4L WSe2 (AbA/BcB/CaC/AbA), stacking sequence read from the bottom up, capital letters denote anions by optB86b-vdW (remark: not checked against measurements) -> lattice constant set equal to that of the freestanding monolayer 3.297 Å, binding energy per interface between layers 24.80 meV Å⁻², potential step (top vacuum minus bottom vacuum) -152.0 mV, 2D polarization Pz (+z upward, normal to the layers) -1.346 pC/m
a 4-layer stack of H-MoTe2 in AbA CaC BcB CbC stacking, sites lettered from the bottom, anions in capitals by rev-vdW-DF2 (remark: not checked against measurements) -> lattice constant set equal to that of the freestanding monolayer 3.523 Å, binding energy per interface between layers 23.21 meV Å⁻², potential step (top vacuum minus bottom vacuum) 116.8 mV, 2D polarization Pz (+z upward, normal to the layers) 1.034 pC/m
5-layer stack of MoS2 in AbA BcB CaC BcB AbA stacking, stacking sequence read from the bottom up, capital letters denote anions by LDA (remark: not checked against measurements) -> lattice constant set equal to that of the freestanding monolayer 3.120 Å, potential step (top vacuum minus bottom vacuum) 0.0 mV, 2D polarization Pz (+z upward, normal to the layers) 0.000 pC/m
a bilayer of H-WSTe (Te-W-S from the bottom) on WSe2 sliding from AbA BcB to AbA CaC stacking, sites lettered from the bottom, anions in capitals, strained to a common lattice by rev-vdW-DF2 (remark: not checked against measurements) -> lattice parameter 3.322 Å, change in the potential step ΔV = V(vacuum above) − V(vacuum below) 75.3 mV, half the magnitude of the change in 2D out-of-plane polarization on switching 0.333 pC/m
5-layer stack of WS2 in AbA BcB CbC AcA CbC stacking, stacking sequence read from the bottom up, capital letters denote anions by optB86b-vdW (remark: not checked against measurements) -> lattice constant set equal to that of the freestanding monolayer 3.168 Å, binding energy per interface between layers 25.18 meV Å⁻², potential step (top vacuum minus bottom vacuum) -57.3 mV, 2D polarization Pz (+z upward, normal to the layers) -0.507 pC/m
a bilayer of WSSe (Se-W-S from the bottom) on MoSSe (Se-Mo-S from the bottom) sliding from AbA BaB to AbA CbC stacking, sites lettered from the bottom, anions in capitals, strained to a common lattice by LDA (remark: not checked against measurements) -> lattice parameter 3.186 Å, change in the potential step ΔV = V(vacuum above) − V(vacuum below) 15.2 mV, half the magnitude of the change in 2D out-of-plane polarization on switching 0.068 pC/m, barrier to interlayer sliding (initial stacking AbA BaB) 34.90 meV per unit cell, barrier height per area ΔE/A for sliding out of AbA BaB stacking 3.969 meV Å⁻², barrier to interlayer slip out of AbA CbC stacking 3.01 meV per unit cell
a stack of α-In2Se3 (fourfold side down), α-In2Se3 (fourfold side up) and α-In2Se3 (fourfold side down) (bottom to top) in AbBcA BcAaB AbBcA stacking, sites lettered from the bottom, anions in capitals by rev-vdW-DF2 (remark: not checked against measurements) -> lattice constant set equal to that of the freestanding monolayer 4.057 Å, binding energy per interface between layers 16.66 meV Å⁻², potential step (top vacuum minus bottom vacuum) -1166.1 mV, 2D polarization Pz (+z upward, normal to the layers) -10.325 pC/m
antiparallel SnSe2 homobilayer switching from AbC AcB to AbC BaC stacking by interlayer sliding, vertical pressure Pz = 2 GPa, site labels in bottom-up order, uppercase anions by LDA (remark: not checked against measurements) -> lattice constant set equal to that of the freestanding monolayer 3.771 Å, change in the potential step ΔV = V(vacuum above) − V(vacuum below) -106.2 mV, half the magnitude of the change in 2D out-of-plane polarization on switching 0.470 pC/m, energy barrier to lateral sliding of the layers 55.77 meV per unit cell, sliding energy barrier per unit area 4.528 meV Å⁻², critical shear stress for interlayer sliding 1046 MPa
a bilayer of MoSSe (Se-Mo-S from the bottom) on MoSSe (S-Mo-Se from the bottom) sliding from AbA BcB to AbA CaC stacking, sites lettered from the bottom, anions in capitals by r2SCAN+rVV10 (remark: not checked against measurements) -> lattice constant set equal to that of the freestanding monolayer 3.236 Å, magnitude of the electrostatic potential step across a lone MoSSe layer on this lattice 0.741 V, change in the potential step ΔV = V(vacuum above) − V(vacuum below) 72.1 mV, half the magnitude of the change in 2D out-of-plane polarization on switching 0.319 pC/m, interlayer BE 21.08 meV Å⁻², energy barrier to lateral sliding of the layers 13.22 meV per unit cell
8-layer 3R-MoSe2 (AbA BcB CaC AbA BcB CaC AbA BcB), stacking sequence read from the bottom up, capital letters denote anions by optB86b-vdW (remark: not checked against measurements) -> lattice constant set equal to that of the freestanding monolayer 3.291 Å, binding energy per interface between layers 24.98 meV Å⁻², potential step (top vacuum minus bottom vacuum) -367.1 mV, 2D polarization Pz (+z upward, normal to the layers) -3.250 pC/m
antiparallel bilayer of BN sliding from Ab Ba to Ab Cb stacking, stacking sequence read from the bottom up, capital letters denote anions by r2SCAN+rVV10 -> lattice constant set equal to that of the freestanding monolayer 2.498 Å
a stack of α-In2Se3-type Ga2Se3 (fourfold side up), α-In2Se3-type Ga2Se3 (fourfold side down) and α-In2Se3-type Ga2Se3 (fourfold side down) (bottom to top) in AcBbA BcCaB CaAbC stacking, sites lettered from the bottom, anions in capitals by r2SCAN+rVV10 (remark: not checked against measurements) -> lattice constant set equal to that of the freestanding monolayer 3.776 Å, magnitude of the electrostatic potential step across a lone α-In2Se3-type Ga2Se3 layer on this lattice 1.285 V
antiparallel ZrSe2 homobilayer switching from AbC AcB to AbC BaC stacking by interlayer sliding, under -4% biaxial strain, stacking listed bottom to top, anions in uppercase by optB86b-vdW (remark: not checked against measurements) -> in-plane lattice constant held at that of the equally strained single layer 3.613 Å, C11 (2D, monolayer) 82.2 N/m, C12 (2D, monolayer) 24.1 N/m
antiparallel bilayer of CdI2-type PbCl2 on InSe sliding from AbbA BaC to AbbA CbA stacking, stacking written from the bottom layer up, anion sites capitalized, lattice mismatch fully accommodated by strain by optB86b-vdW (remark: not checked against measurements) -> lattice parameter 4.086 Å, change in the potential step ΔV = V(vacuum above) − V(vacuum below) 34.8 mV, half the magnitude of the change in 2D out-of-plane polarization on switching 0.154 pC/m
a 3-layer stack of InSe in AbbA BccB CbbC stacking, sites lettered from the bottom, anions in capitals by rev-vdW-DF2 (remark: not checked against measurements) -> lattice constant set equal to that of the freestanding monolayer 4.035 Å, binding energy per interface between layers 15.69 meV Å⁻², potential step (top vacuum minus bottom vacuum) -8.7 mV, 2D polarization Pz (+z upward, normal to the layers) -0.077 pC/m
a parallel bilayer of SnSe2 on HfSe2 sliding from AbC AbC to AbC BcA stacking, sites lettered from the bottom, anions in capitals, strained to a common lattice by LDA (remark: not checked against measurements) -> lattice parameter 3.721 Å, change in the potential step ΔV = V(vacuum above) − V(vacuum below) -60.9 mV, half the magnitude of the change in 2D out-of-plane polarization on switching 0.270 pC/m, sliding barrier (out of AbC AbC stacking) 31.70 meV per unit cell, sliding barrier per area (out of AbC AbC stacking) 2.643 meV/Å², sliding barrier (out of AbC BcA stacking) 4.50 meV per unit cell
a stack of α-In2Se3-type In2S3 (fourfold side down), α-In2Se3-type In2S3 (fourfold side up) and α-In2Se3-type In2S3 (fourfold side down) (bottom to top) in AbBcA BcAaB AbBcA stacking, sites lettered from the bottom, anions in capitals by rev-vdW-DF2 (remark: not checked against measurements) -> lattice constant set equal to that of the freestanding monolayer 3.891 Å, binding energy per interface between layers 16.25 meV Å⁻², potential step (top vacuum minus bottom vacuum) -1437.3 mV, 2D polarization Pz (+z upward, normal to the layers) -12.726 pC/m
a stack of MoS2, MoS2 and WS2 (bottom to top) in AbA BcB CaC stacking, sites lettered from the bottom, anions in capitals, strained to a common lattice by optB86b-vdW (remark: not checked against measurements) -> lattice parameter 3.164 Å, binding energy per interface between layers 25.13 meV Å⁻², potential step (top vacuum minus bottom vacuum) -82.2 mV, 2D polarization Pz (+z upward, normal to the layers) -0.728 pC/m
vertical heterostructure of bottom MoSe2 (AbA), middle WSe2 (CaC) and top WSe2 (AbA) monolayers, stacking written from the bottom layer up, anion sites capitalized, lattice mismatch fully accommodated by strain by r2SCAN+rVV10 (remark: not checked against measurements) -> lattice parameter 3.303 Å, biaxial lattice strain on MoSe2 0.02 %, biaxial lattice strain on WSe2 -0.01 %, binding energy per interface between layers 21.60 meV Å⁻², potential step (top vacuum minus bottom vacuum) 36.1 mV, 2D polarization Pz (+z upward, normal to the layers) 0.320 pC/m
parallel bilayer of WSi2N4 sliding from AbBcBbA BcCaCcB to AbBcBbA CaAbAaC stacking, stacking sequence read from the bottom up, capital letters denote anions by rev-vdW-DF2 (remark: not checked against measurements) -> lattice constant set equal to that of the freestanding monolayer 2.909 Å, change in the potential step ΔV = V(vacuum above) − V(vacuum below) -278.4 mV, half the magnitude of the change in 2D out-of-plane polarization on switching 1.232 pC/m, C11 (2D, monolayer) 558.6 N/m, C12 (2D, monolayer) 156.1 N/m
antiparallel PtSe2 homobilayer switching from AbC AcB to AbC BaC stacking by interlayer sliding, vertical pressure Pz = 4 GPa, site labels in bottom-up order, uppercase anions by optB86b-vdW (remark: not checked against measurements) -> lattice constant set equal to that of the freestanding monolayer 3.710 Å, change in the potential step ΔV = V(vacuum above) − V(vacuum below) -243.1 mV, half the magnitude of the change in 2D out-of-plane polarization on switching 1.076 pC/m, C11 (2D, monolayer) 72.1 N/m, C12 (2D, monolayer) 20.2 N/m
sliding vdW heterobilayer (top layer PtSe2, bottom layer ZrS2, 0° twist, initial stacking AbC AbC, final stacking AbC BcA), stacking written from the bottom layer up, anion sites capitalized, lattice mismatch fully accommodated by strain by LDA (remark: not checked against measurements) -> lattice parameter 3.643 Å, change in the potential step ΔV = V(vacuum above) − V(vacuum below) 105.8 mV, half the magnitude of the change in 2D out-of-plane polarization on switching 0.469 pC/m, sliding barrier (out of AbC AbC stacking) 41.78 meV per unit cell, sliding barrier per area (out of AbC AbC stacking) 3.636 meV/Å², sliding barrier (out of AbC BcA stacking) 4.90 meV per unit cell
two-layer stack of SnS2 over GaS in parallel orientation with interlayer slip from AbbA BcA to AbbA CaB, stacking written from the bottom layer up, anion sites capitalized, lattice mismatch fully accommodated by strain by r2SCAN+rVV10 (remark: not checked against measurements) -> lattice parameter 3.612 Å, biaxial lattice strain on GaS 1.01 %, biaxial lattice strain on SnS2 -1.17 %, change in the potential step ΔV = V(vacuum above) − V(vacuum below) 31.8 mV, half the magnitude of the change in 2D out-of-plane polarization on switching 0.141 pC/m, interlayer binding energy (in AbbA BcA stacking) 15.39 meV/Å²